Computed values

We ran WC on Sn4Pb4SeSTe6 in P-1 (remark: doubtful: it includes the strain energy of another functional's geometry) and found that its formation energy is -0.41 eV per atom.

When VTa3B4 in Pmm2 is calculated with MACE-MPA-0 (machine-learned potential), the formation energy is -0.81 eV per atom.

We ran DFT-PBEsol on Ru₄W₃Ta₂ in P-3m1 and found that its formation energy is 0.06 eV per atom.

We ran DFT-HSE06 on titanium orthosilicate (TiSiO₄) in F-43m and found that its formation energy is -3.04 eV per atom.

When InNi₂Pt in I-4m2 is calculated with MACE-MPA-0 (machine-learned potential), the formation energy is -0.19 eV per atom.

When SiSeS in P4/mbm is calculated with DFT (LDA) (remark: doubtful: it includes the strain energy of another functional's geometry), the formation energy is 0.11 eV per atom.

We ran DFT (LDA) on Hf₂STe₃ in P-3m1 (remark: doubtful: it includes the strain energy of another functional's geometry) and found that its formation energy is -1.00 eV per atom.

We ran DFT-HSE06 on Pt₃Sr₂Sb₄ in P-4m2 (remark: doubtful: it includes the strain energy of another functional's geometry) and found that its formation energy is -0.81 eV per atom.